| crystal | space group | theory | volume per atom [A^3/atom] |
|---|---|---|---|
| LaCo2Al9 | P6/mmm | r2SCAN | 17.1 |